| Crystal | Case | Method | Remark | Result |
|---|---|---|---|---|
| a-In–Ga–Zn–O with cation ratio In:Ga:Zn = 1:3:6 | 12 O atoms (those within 4 Å of the defect) at an O vacancy (charge +2; the missing O was bonded to 1 In and 3 Zn; nearest metals Zn at 2.2 Å, Zn at 2.2 Å, Zn at 2.3 Å, In at 2.4 Å and Zn at 3.0 Å) | r2SCAN meta-GGA | not checked against measurements; a learned potential made the glass; includes a lasting rearrangement of the glass; without the cell's charged background, about 0.2 eV higher per unit of positive charge | average initial-state O 1s BE shift vs. the same atoms in the defect-free cell 0.29 eV |
| Si–Si bond scission by OH⁻ in water for the silicon model cluster SiH(SiH3)F–SiH3 | associative pathway, 3 additional explicit waters, etchant concentration 1 mol/L | LC-ωPBE-D3(BJ)/SMD//B3LYP-D4 | this method missed its lab check | ΔG‡(TS1) relative to separated reactants (Si–O formation + 2 H transfers, 25 °C) 32.8 kJ mol⁻¹ |
| single Pd adatom at a square-microfacet (A-type) step on the Ag(111) surface | - | transition-state theory on PBEsol with r²SCAN+rVV10's prefactor | the same calculation in r2SCAN+rVV10 missed its lab check on barriers | hopping rate per path along the step edge, at its foot, at 25 °C 16000 s⁻¹; hopping rate per path along the step edge, at its foot, at 100 °C 730000 s⁻¹; hopping rate per path along the step edge, at its foot, at 250 °C 5.8e+07 s⁻¹; hopping rate per path along the step edge, at its foot, at 400 °C 6.6e+08 s⁻¹ |
| bare Si0.5Ge0.5(100), with buckled dimers (p(2×2)) | C atom (bonded to 3 F and C; one of 2 alike) of intact adsorbed hexafluoroacetylacetone (enol), coverage 0.82 per nm² | r²SCAN ΔSCF on r²SCAN+rVV10 geometries | not checked against measurements; one random arrangement of the alloy; less sure, as electrons probably drifted into a level that the hole pulls down | C 1s chemical shift relative to C bonded to 3 F and C in gas-phase Hhfac, mean of 2 such atoms -2.11 eV; final-state (screening) part of the C 1s shift (relative to C bonded to 3 F and C in gaseous Hhfac, a mean over 2 such atoms) -1.70 eV |
| interstitial H in amorphous Sn-Zn-O with an Sn/Zn atomic ratio of 1/1 | independent structural model 6 with 155 atoms | HSE06 hybrid DFT | a learned potential made the glass; not checked against measurements; the RPA puts such levels lower in energy | (+1/-1) transition level below the conduction band minimum (most stable site for each charge state, hydride only for charge -1) -1.11 eV; defect level +1/-1 below EC (positive = below the CBM), with each charge state at its minimum-energy site -0.99 eV |
| 4H-SiC | beryllium substituting for silicon (BeSi), 4H polytype, charge -1, spin 1/2, on the hexagonal site of Si, about Cs symmetry, nucleus: Si with 4 C at 1.85 to 1.90 Å, 1.85 Å from the atom with the most spin, mean of 2 alike | HSE06 hybrid DFT | the isotropic part lacks core polarization | eigenvalue of A(²⁹Si) closest to zero 25.8 MHz; ²⁹Si hyperfine parameter A2 (principal values ordered by magnitude) 27.0 MHz; largest-magnitude principal value of the ²⁹Si hyperfine tensor 28.8 MHz |
| Si-C cleavage by F⁻(aq) in SiF3-CH2Si(OH)3 (cluster model for SiC or SiCO) | plus 3 explicit H2O, etchant conc. 1 M, proceeding associatively on a path other than the lowest found | LC-ωPBE-D3(BJ)/SMD//B3LYP-D4 | this method missed its lab check; the vibrations don't confirm a saddle | Gibbs free energy barrier at 25 °C (largest rise from the reactants or any preceding minimum) 124.9 kJ mol⁻¹ |
| O atom in an interstitial position near the boundary between orthorhombic Hf0.5Zr0.5O2(100) and amorphous SiO2 | host a-SiO2, depth from interface 1: 4.4 Å, bonded neighbors: 2 Si at q = 0, 2 Si at q = -2 | r2SCAN meta-GGA | one site in one model; the defect moves or rebonds away from this site; the same calculation in HSE06 missed its lab check | trap level Et(0/-1) referenced to EV of orthorhombic Hf0.5Zr0.5O2 2.08 eV |